First-principles data

With r2SCAN+rVV10, we obtain for Cu_4 cluster supported on a WS2 monolayer (lowest in energy among the heaped or upright isomers) a shortest Cu-Cu bond length in the cluster of 2.24 angstrom, a min. distance to a surface sulfur atom of 2.12 angstrom, a net atomic charge summed over the cluster, Bader method of 0.44 e, a μ_spin(cluster), Hirshfeld of 0.0 μ_B and an energy to detach the cluster from the support with its shape held frozen (positive if bound) of 2.58 eV. With DFT-r2SCAN, we obtain for a silicon dangling bond with two O back-bonds and one Si back-bond near the SiO2/Si(001) interface (model no. 2) (0.9 Å into the amorphous SiO2 from interface 1, total charge 0, reaction: Si-H + HF → Si-F + H2) (remark: one path at one site in one model; the reactants have a lower arrangement; only H's modes are counted; not checked against measurements) a ΔE_ZPE‡ (forward, H) of -0.097 eV, a ZPE correction to the forward barrier (D) of -0.069 eV, a ZPVE correction to the reverse reaction barrier with H of 0.081 eV, a ΔE_ZPE,rev (D) of 0.057 eV, a ZPE correction to the reaction energy (H) of -0.178 eV and a zero-point energy contribution to ΔE of reaction, with deuterium of -0.126 eV. With LC-ωPBE-D3(BJ)/SMD//B3LYP-D4, we obtain for the aq. reaction producing SiF2Br(SiH3) + SiH3Br from Br2 + SiF2(SiH3)2 (pure water as a continuum only, non-dissociated solutes at 1 mol/L) (remark: checked against only a few measurements) a Gibbs free energy of reaction at 25 °C of -293.8 kJ mol⁻¹. With DFT-HSE06, we obtain for SrZn5 [Pnma] (structure optimized with r2SCAN, axes chosen so that a > c > b) an areal ballistic conductance for transport normal to the (111) plane of 0.387 ×10¹⁵ S/m². With RPBE, we obtain for Cu at the Σ9 symmetric tilt grain boundary with [1-10] tilt axis and (221) habit plane in fcc Al (one impurity atom per 0.96 nm²) (remark: only its sign in r2SCAN was checked against measurements) a Rice-Wang ΔW_sep per solute, no solute migration to a better surface site after cleavage (< 0 embrittling) of 0.37 eV. With r2SCAN on r2SCAN+rVV10 geometries, we obtain for a Si atom (in F3Si; bonded to 3 F, and to W of the surface) of reacted SiF4 (split into F3Si (on W) and F (on W)) on uncovered (110) face of tungsten (0.88 nm⁻² coverage) (remark: other products may be lower) a Q_Bader of Si (ground state) of 2.00 e, a Bader atomic charge q(Si) in the core-hole final state, hole charge counted of 1.86 e and a change in adsorbate Bader electron population from the ground state to the core-hole state (overestimates electron transfer) of 0.92. With r2SCAN-D4//ωB97X-D3(BJ), we obtain for the gas-phase ligand exchange AlCl3 + Al(N(CH3)2)3 → Al(N(CH3)2)Cl2 + Al(N(CH3)2)2Cl (remark: not checked against measurements) a ΔrH(298 K) of -30.3 kJ mol⁻¹. Calculations on interstitial hydrogen in amorphous indium zinc oxide (In:Zn = 1:5) (averaged over 6 sites with the hydroxyl O coordinated by 1 In and 2 Zn) with DFT-HSE06 (remark: a learned potential made the glass; not checked against measurements) yield an Ea,min (single proton hop to another O, q = +1) of 0.72 eV. Calculations on Ir5 cluster on Cu(111) (lowest-lying isomer found, unreacted with the support) with DFT-PBEsol (remark: the same calculation in r2SCAN+rVV10 missed its lab check; a larger cell may hold a lower, longer shape) yield an energy released per atom when isolated adatoms aggregate into the cluster (positive if exothermic) of 1.58 eV, a ΔE for detaching one adatom to infinite separation on the surface of 1.95 eV, an excess energy per atom relative to the bulk metal of 1.89 eV, a cohesive energy per atom of the adsorbed cluster, including its bonding to the surface, vs. free atoms (positive = bound) of 6.48 eV and a splitting energy into 3-atom + 2-atom adsorbed clusters of 2.90 eV. With r2SCAN-D4//ωB97X-D3(BJ), we obtain for the gas-phase reaction Al(CH3CH(CH3)O)(CH3)2 + HOSiH2OSiH2OH → Al(OSiH2OSiH2OH)(CH3CH(CH3)O)(CH3) + CH4 (second reactant: a molecular model of a pair of neighbouring silanols; surface modeled: silica) (remark: not checked against measurements; the new group bends back onto the metal, which a surface may not allow) a ΔrH(298 K) of -238.1 kJ mol⁻¹. Calculations on the gas-phase ion-pair formation e⁻ + HfCp2F2 → HfCpF2⁺ + Cp⁻ + e⁻ with r2SCAN-D4//ωB97X-D3(BJ) (remark: not checked against measurements) yield a minimum energy thermochemically required for the reaction at 0 K of 8.94 eV. With rev-vdW-DF2, we obtain for Al(CH3)2Br adsorbed on Al/Sc-terminated Al3Sc(111) (remark: some starts fell apart, so it may be short-lived) a ΔE_ZPE,ads of 0.01 eV, a q_Bader(ads) of -0.40 e, a Δφ on adsorption at 1.16 nm² per adsorbate of 0.20 eV and a largest harmonic frequency of the adsorbed species of 3008 cm^-1. Calculations on the reaction Ni(OCH3)* + CH3OH(g) → Ni(OCH3)2* + H* (on O) at a top Ni atom (originally bonded to 5 O) on clean NiO(100) (1.38 nm² supercell) with r2SCAN+rVV10 (remark: not checked against measurements; another spin state is close in energy) yield a reaction energy for uptake of the ligand of -1.30 eV. Calculations on a Cl atom (bonded to Al; accepting an H bond from O; one of 3 alike) of intact adsorbed AlCl3 on hydroxyl-terminated MgO(111) with 13.1 bridging OH groups per square nanometer (1.09 nm⁻² coverage) with PBEsol ΔSCF on r2SCAN+rVV10 geometries (remark: its lab check passed, but had no case like this) yield an EB(Cl 2p3/2) (adsorbate-free surface E_vac = 0, calibrated to one experimental line) of 200.63 eV. With r2SCAN-D4//ωB97X-D3(BJ), we obtain for gaseous AlFBr2 (name: dibromofluoroaluminium) an adiabatic ionization energy of 10.56 eV. Calculations on In_5 cluster supported on a MoS2 monolayer (no reaction with the surface) with DFT-PBEsol (remark: the same calculation in r2SCAN+rVV10 missed its lab check; a larger cell may hold a lower, longer shape) yield an energy of the heaped or upright form less the flat-lying form of 0.07 eV. With binary-encounter-Bethe (BEB) theory on Hartree-Fock orbitals with an ωB97M-V threshold, we obtain for gaseous CoCl2(NHMe2) (name: dichloro(dimethylamine)cobalt) (remark: not checked against measurements; Hartree-Fock's electronic state may differ from DFT's) a Maxwellian-averaged ionization rate coefficient at an electron temperature of 2 eV of 3.6e-16 m³/s, a Maxwellian-averaged ionization rate coefficient at an electron temperature of 3 eV of 3.1e-15 m³/s, a Maxwellian-averaged ionization rate coefficient at an electron temperature of 5 eV of 2.1e-14 m³/s and a Maxwellian-averaged ionization rate coefficient at an electron temperature of 10 eV of 1.1e-13 m³/s. Calculations on the band of the O-H stretch of hydrogen-bonded OH bonded to Si (2 modes per cell) at the reacting site before the step Hf-O-H* + SiCl4 → Hf-O-SiCl3* + HCl (earlier: HfCl4 binds at O-H and loses Cl as HCl, then H2O replaces the grafted group's Cl with OH, releasing HCl (three times)) on α-cristobalite SiO2(101) with 4.9 single silanols per nm² (1.6 nm² cell) with DFT-PBEsol (remark: not checked against measurements; rough, from few k-points) yield an in-plane infrared intensity Ix + Iy per cell of 3400 km/mol. Calculations on the reaction Mo(N(CH3)2)2* → Mo(CH3NCH2)(N(CH3)2)* + H* on Mo/N-terminated β-Mo2N(001) with optB88-vdW//rev-vdW-DF2 (remark: this method puts whole depositions too far uphill) yield a ΔEr (each adsorbed species calculated separately) of -0.18 eV. Calculations on single Li atom on freestanding pristine monolayer 1H-TaS2 with rev-vdW-DF2 (remark: the same calculation in r2SCAN+rVV10 missed its lab check) yield an adsorption energy at the most stable site, relative to the isolated atom (positive = bound) of 3.59 eV, an energy at the top of the pass-through barrier, relative to the atom far from the sheet of 0.79 eV, an energy change on moving one Li atom from the bulk to its most stable site of -2.03 eV and an energy of the penetration transition state referenced to bulk Li of 2.35 eV. With PBE0-D3(BJ)//ωB97X-D3(BJ), we obtain for gas-phase dissociative attachment (e + Si2H5Cl → SiH3⁻ + SiH2Cl) (parent molecule: chlorodisilane) (remark: not checked against measurements) a minimum energy thermochemically required for the reaction at 0 K of 1.83 eV. Calculations on polar orthorhombic (Pca21) HfO2 with Ga on 12.5% of the cation sites and Nb on 12.5% of the cation sites (stress-free, one quasi-random Hf24Ga4Nb4O64 cell) with DFT (LDA) (remark: not checked against measurements) yield a unit-cell dimension a of 5.189 angstrom, a lattice constant b of 4.924 angstrom and a cell parameter c of 4.966 angstrom. With RPBE//rev-vdW-DF2, we obtain for the dissociation of adsorbed CH3CH(CH3)NH into adsorbed CH3CH(CH3)N and H on the Al/Ni-terminated NiAl(110) surface an energy barrier for the surface reaction from the adsorbed initial state of 1.00 eV. Calculations on CH2F2 adsorbed on fluorinated monoclinic HfO2(-111), with 18.3 F per nm² (coverage 0.76 per nm², intact) with r2SCAN+rVV10 (remark: not checked against measurements; the surface is metastable, as it has a lower form) yield an energy of adsorption, negative when adsorption is favorable of -0.53 eV.